DFT results

Within DFT (PBEsol), FeMnO₃ in P2₁/m, no. 11 (pressurized to 12 GPa) (remark: doubtful: two programs disagree under PBEsol) is found to have a spin polarisation near the Fermi level of -62.96 %.